Computed values

| compound | system | theory | remark | ¹⁷O NMR quadrupolar coupling parameter C_Q [MHz] | quadrupolar asymmetry parameter η$_Q$ |
|---|---|---|---|---|---|
| amorphous In-Zn-O with In:Zn = 2:1 | O atom (bonded to 3 In and 1 Zn; 2.85 Å from the defect) at an O vacancy holding one H (charge +1; as H on metal; the missing O was bonded to 3 In; nearest metals In at 2.0 Å, In at 2.3 Å, In at 3.4 Å, In at 3.6 Å and In at 3.8 Å) | DFT-r2SCAN | such values missed their lab check; a learned potential made the glass | 3.51 | 0.40 |